- Rb2Pt2Ge (space group P-3m1, no. 164), treated as non-magnetic: optB86b-vdW volume 35.1 Å³ per atom
- Sc3Ga5O12 (space group Ia-3d, no. 230): G0W0 with spin-orbit coupling calculated band gap 6.28 eV
- Tl2PdBr4 (space group P4/mmm, no. 123): r2SCAN+rVV10 volume 33.3 Å³ per atom
- MgIn2GeN4 (space group I-42m, no. 121): r2SCAN+rVV10 energy of formation -0.43 eV per atom
- IrW23N48 (space group C222, no. 21): r2SCAN volume 20.7 Å³ per atom
- L12 NiPt3, neutral vacancy on the Ni sublattice (VNi), Ni-rich chemical potentials: r2SCAN defect formation energy 0.79 eV
- TiTa2AlC2 (space group P63/mmc): r2SCAN shear modulus 153 GPa, Young's modulus 371 GPa
- Na2WO4 (space group Fd-3m, no. 227): DD-r2SCANH with spin-orbit coupling calculated band gap 8.88 eV